{"formula": "buetschliite (K₂Ca(CO₃)₂)", "xc": "B3LYP", "calculated bandgap energy [eV]": 6.37}
{"formula": "orthorhombic Ca₂Ge", "case": "on the r2SCAN structure", "xc": "PBE0", "calculated bandgap energy [eV]": 1.32}